Within ωB97M-V/SMD//B3LYP-D4 with no outer waters, [MoOF<sub>2</sub>(OH)<sub>3</sub>]²⁻ dissolved in water (octahedral, doublet) is found to have a highest occupied MO energy of -7.868 eV, an ε<sub>LUMO</sub> (orbital may be diffuse) of 0.966 eV, an implicit solvation energy of -896.6 kJ/mol and a dipole moment in the center-of-mass frame of 0.49 D.
An O atom (bonded to 1 In, 2 Ga and 1 Zn; 3.41 Å from the defect) at an O vacancy (charge +2; the missing O was bonded to 3 In; nearest metals In at 2.3 Å, In at 2.4 Å, In at 2.7 Å, Ga at 3.0 Å and Zn at 3.1 Å) in amorphous InGaZnO_x (In/Ga/Zn molar ratio 4/2/3) was studied in r2SCAN (remark: such values missed their lab check; a learned potential made the glass; includes a lasting rearrangement of the glass), where its ¹⁷O quadrupolar coupling constant C_Q equals -1.41 MHz and its electric-field-gradient (EFG) asymmetry η equals 0.82.
O-doped wurtzite Al<sub>0.75</sub>Sc<sub>0.25</sub>N with O on 12.5% of anion sites and charge-compensating vacancies on 4.17% of cation sites (stress-free, one quasi-random Al34Sc12N42O6 cell, single domain) was studied in r2SCAN (remark: the same calculation in r2SCAN+rVV10 missed its lab check), where its piezoelectric charge constant d33 equals 12.4 pm/V, its piezoelectric charge constant d31 equals -4.5 pm/V, its piezoelectric charge constant d15 equals -2.3 pm/V and its effective thin-film piezoelectric constant d33,f, clamped in plane, along c equals 8.11 pm/V.
Within ωB97M-V without VV10//ωB97X-D3(BJ), gaseous MgMe(NH2) (name: amido(methyl)magnesium) (remark: not checked against measurements) is found to have an α<sub>iso</sub> (static, electronic) of 7.56 Å³.
the gas-phase dissociation AlH2(iPr) → AlH(iPr) + H was studied in ωB97M-V//ωB97X-D3(BJ) (remark: not checked against measurements), where its bond dissociation energy D_0 equals 3.62 eV.
Within r2SCAN on r2SCAN+rVV10 geometries, a Hf atom (in C6H18HfN3; bonded to 3 N, and to 2 Mo of the surface) of the adsorbed product of the step Hf(NMe2)4 → Hf(NMe2)3* + NMe2* on clean (110) surface of molybdenum (coverage 0.89 per nm²) (remark: the product may have lower forms) is found to have a Q<sub>Bader</sub> of Hf (ground state) of 1.86 e, a Q<sub>Bader</sub> of Hf (final state, incl. core-hole charge) of 1.44 e and a gain in QTAIM electron population of the adsorbate due to the core hole (exaggerates the charge transfer) of 1.24.
D022 Al3Ta (space group I4/mmm) was studied in rev-vdW-DF2 in VASP, where its ΔE<sub>f</sub> equals -0.32 eV/atom. In experiments on Al3Ta (I4/mmm), the formation enthalpy is -26.1 kcal/mol (298 K).
Within r2SCAN, a Zn atom (bonded to 3 O; to 4 O without the defect; 3.43 Å from the defect) at interstitial H (charge -1; as a hydroxyl; nearest metals Zn at 2.4 Å, Ga at 2.5 Å, Zn at 2.6 Å, In at 2.8 Å and In at 3.0 Å) in amorphous InGaZnO_x (In/Ga/Zn molar ratio 5/1/6) (remark: not checked against measurements; a learned potential made the glass; it may ionize in a larger cell; metals trap two of the electrons, and in HSE06 such forms are almost never as stable as charge +1; without the cell's charged background, about 0.2 eV higher per unit of positive charge; with the core hole its sign may differ) is found to have an initial-state Zn 1s binding energy relative to the average for zinc in the defect-free film of 0.71 eV and an initial-state Zn 1s core-level binding energy shift relative to the same atom in the defect-free structure of 0.51 eV.